DFT results

formula, system, theory, remark, electric quadrupole coupling constant C_Q of the O-17 nucleus [MHz], electric field gradient asymmetry parameter
InGaZnO₄ (amorphous), "O atom (bonded to 1 In and 2 Ga; 2.78 Å from the defect) at an O vacancy (charge 0; the missing O was bonded to 1 Ga and 3 Zn; nearest metals Ga at 1.5 Å, Zn at 1.5 Å, Zn at 2.6 Å, Zn at 2.7 Å and Ga at 3.6 Å)", DFT (r2SCAN), such values missed their lab check; a learned potential made the glass, 5.43, 0.43